Simulation summary

We ran ωB97M-V//ωB97X-D3(BJ) on gaseous BCl2(SMe) (name: dichloro(methanethiolato)borane) and found that its B 2p character of the added electron's orbital in the geometry-optimised anion is 52 %, its Cl 3p character of the added electron's orbital in the geometry-optimised anion is 18 %, its B 2s character of the added electron's orbital in the geometry-optimised anion is 10 %, its C 2p character of the added electron's orbital in the geometry-optimised anion is 5 %, its share of the attached electron's orbital in the relaxed anion not accounted for by the isolated atoms' occupied shells is 12 % and its r_rms of the extra electron's orbital in the relaxed anion is 1.9 Å. We ran ωB97M-V//ωB97X-D3(BJ) on gaseous BH(CO) (name: carbonylhydridoboron) and found that its B 2p character of the added electron's orbital in the geometry-optimised anion is 51 %, its O 2p character of the added electron's orbital in the geometry-optimised anion is 24 %, its C 2p character of the added electron's orbital in the geometry-optimised anion is 21 %, its share of the attached electron's orbital in the relaxed anion not accounted for by the isolated atoms' occupied shells is 4 % and its r_rms of the extra electron's orbital in the relaxed anion is 1.7 Å. When gaseous BBr2(SH) (name: dibromo(sulfanyl)borane) is calculated with ωB97M-V//ωB97X-D3(BJ), the B 2p character of the added electron's orbital in the geometry-optimised anion is 45 %, the Br 4p character of the added electron's orbital in the geometry-optimised anion is 20 %, the B 2s character of the added electron's orbital in the geometry-optimised anion is 10 %, the H 1s character of the added electron's orbital in the geometry-optimised anion is 8 %, the share of the attached electron's orbital in the relaxed anion not accounted for by the isolated atoms' occupied shells is 15 % and the r_rms of the extra electron's orbital in the relaxed anion is 1.9 Å. We ran ωB97M-V//ωB97X-D3(BJ) on gaseous B(SiCl3)Cl2 (name: dichloro(trichlorosilyl)borane) and found that its B 2p character of the added electron's orbital in the geometry-optimised anion is 45 %, its Cl 3p character of the added electron's orbital in the geometry-optimised anion is 25 %, its Si 3p character of the added electron's orbital in the geometry-optimised anion is 10 %, its share of the attached electron's orbital in the relaxed anion not accounted for by the isolated atoms' occupied shells is 18 % and its r_rms of the extra electron's orbital in the relaxed anion is 1.9 Å.